First-principles data

## BeZnSi2SbP3 (space group P1)
LC-ωPBE results
excess enthalpy over a mechanical mixture of I-4 BeZnSi2P4 and I-4 BeZnSi2Sb4: 51.81 meV/atom